Simulation summary

Task: estimate the GFN1-xTB (tight binding) result for Pt7 Ta1 (space group Fm-3m).
Answer: B0 203 GPa

Task: estimate the r2SCAN result for AuSnSb (space group F-43m).
Answer: B0 74 GPa

Q: What does SevenNet-l3i5 (machine-learned potential) give for As3 Ga4 In3 P4 (space group R3m)?
A: The B0 is 58 GPa.

Task: estimate the r2SCAN result for Ni2CoAl3 (space group P4/mmm) (on the lattice of Pt2CoAl3).
Answer: B0 93 GPa

Task: estimate the PET-OMAD-S (machine-learned potential) result for Ba4Pd2Au (space group R-3m).
Answer: B0 30 GPa

Task: estimate the PET-MAD-S 1.6 (machine-learned potential) result for Lu6Se5 (space group C2/m) (on the lattice of Sc6Se5).
Answer: B0 119 GPa

Q: What does PET-OMat-S (machine-learned potential) give for Ir1 Pr1 Si1 (space group P4/nmm)?
A: The B0 is 70 GPa.

Task: estimate the MACE-MPA-0+D3(BJ) (machine-learned potential) result for NaSeO4 (space group P-1).
Answer: B0 34 GPa